Simulation summary

Calculations on rhombohedral CsLiTaNbO6 (#160) with DFT (PBEsol) yield a mean atomic volume of 13 A^3/atom.